Calculated properties

Crystal & Space group & Case & Theory & Remark & Calculated band gap [eV] \\
\hline
trigonal Cd1 Hg2 Mg1 Te4 & P3m1, no. 156 & - & PBEsol0 & doubtful: differences from other cells or methods may come from unequal k-meshes, smearings or other settings & 1.21 \\
Ga4NAs3 & Cm & at 10 GPa & DFT-PBEsol & - & 0.00 \\
rhombohedral Al4 Mn1 Rh2 & R$\bar{3}$m, no. 166 & - & mBEEF & - & 0.00 \\
rhombohedral Bi1 O6 Pb3 & R$\bar{3}$, no. 148 & - & DFT-HSE06 & - & 0.00 \\
Eu4Sb2O & I4/mmm & +2.4% biaxial strain in the (001) plane & DFT-HSE06 & - & 0.00 \\
WMoO6 & - & sheet, +1% biaxial strain in its plane & DFT-PBEsol & - & 1.29 \\
monoclinic Cl6 Ge1 Mn2 & C2/m, no. 12 & collinear uudd ordering & OFR2 & - & 2.72 \\
monoclinic Bi3 Ni1 Pt1 & P2$_1$/m, no. 11 & -1.5% uniaxial deformation along [001] & DFT (LDA) & - & 0.00 \\